DFT results

| crystal | symmetry | case | functional | cohesive energy [eV per atom] | measured |
|---|---|---|---|---|---|
| nine-layer rhombohedral barium ruthenate | - | - | r²SCAN+rVV10 | 5.60 | - |
| Bi12GeO20 | I23 | - | r²SCAN+rVV10 | 4.20 | - |
| Ag3PO4 | P-43n | - | r2SCAN meta-GGA | 4.13 | - |
| spinel mercury chromium selenide | - | - | r2SCAN meta-GGA | 3.21 | - |
| luberoite (Pt5Se4) | - | r2SCAN-optimized structure | RPA | 4.49 | - |
| phenacite-type germanium nitride | - | - | r2SCAN meta-GGA | 4.52 | - |
| Os2Si3 | Pbcn | - | r²SCAN+rVV10 | 6.77 | - |
| Nb2AlC MAX phase | - | - | r²SCAN+rVV10 | 6.85 | - |
| YbAgGe | P-62m | - | r2SCAN meta-GGA | 3.49 | - |
| pyrite-type SiP2 | Pa-3 | - | r²SCAN+rVV10 | 4.14 | - |
| lead sesquioxide (Pb2O3) | P21/c | - | r²SCAN+rVV10 | 4.10 | - |
| C14 Laves phase HfMn2 | - | - | r²SCAN+rVV10 | 4.74 | - |
| EuIr2Si2 | I4/mmm | - | r2SCAN meta-GGA | 6.21 | - |
| phosphorus pentaselenide (P2Se5) | P21/c | - | r2SCAN meta-GGA | 2.82 | - |
| NaCl-type barium oxide | - | r2SCAN-optimized structure | RPA | 4.93 | cohesive energy 983 kJ/mol (298.15 K, enthalpy of atomisation at 298 K) |
| A15 Mo3Al | - | - | r2SCAN meta-GGA | 5.37 | - |
| sodium hexatitanate (Na2Ti6O13) | C2/m | - | r2SCAN meta-GGA | 6.36 | - |
| KEuSiS4 | P21 | - | r2SCAN meta-GGA | 4.28 | - |
| NaBa4Sb3O12 | Im-3m | - | r²SCAN+rVV10 | 5.08 | - |
| SrMg3SiN4 | I41/a | - | r²SCAN+rVV10 | 4.72 | - |
| copper(II) metaarsenite (CuAs2O4) | P42/mbc | - | r2SCAN meta-GGA | 4.10 | - |
| rhombohedral BiI3 | R-3 | - | r²SCAN+rVV10 | 2.24 | cohesive energy 1.62 eV per atom (heats of formation) |
| tetragonal spinel trimanganese tetraoxide | - | - | r2SCAN meta-GGA | 5.08 | cohesive energy 3226.6 kJ/mol, or 4.7774 eV per atom (298.15 K, atomisation enthalpy at 298 K) |
| orthorhombic dimolybdenum carbide | - | - | r²SCAN+rVV10 | 6.72 | Mo2C (β, hexagonal, P63/mmc): cohesive energy 7.18 eV per atom (atomization energy from thermochemical data at 298 K) |
| α-yttrium trialuminide | - | - | r2SCAN meta-GGA | 4.19 | - |
| half-Heusler HfPdSn | F-43m | - | r2SCAN meta-GGA | 5.36 | - |
| ZrSeS | P3m1 | - | r2SCAN meta-GGA | 5.40 | - |
| antifluorite dipotassium oxide | - | r2SCAN-optimized structure | diffusion Monte Carlo | 2.65 | cohesive energy 791 kJ/mol (atomization energy of the solid, per formula unit) |
| PbFeO(BO3) | Pnma | - | r2SCAN meta-GGA | 5.47 | - |
| TiRh3 | Pm-3m | - | r²SCAN+rVV10 | 6.27 | - |
| antimony arsenide (SbAs) | R3m | - | r2SCAN meta-GGA | 2.71 | - |
| B1 cesium fluoride | - | - | r2SCAN meta-GGA | 3.63 | cohesive energy 171.5 kcal/mol |